Calculated properties

Formula, System, Functional, Remark, "ICOHP_avg,before of retained Ti–O back bonds for surface Ti that ends up bonded to 1 added F [eV]", Mean ICOHP of remaining titanium–oxygen back bonds after the modification at surface Ti attached to 1 added F [eV]
"hydroxylated, reconstructed tetragonal SrTiO3(001) with a SrO termination, twofold Sr-bridging OH and lattice OH, after adsorbing 5.0 HF per nm²", 1.21 nm² slab cell, r²SCAN+rVV10, "a rebuilt layer, which a real surface needn't reach; from a provisional projection", -4.83, -4.94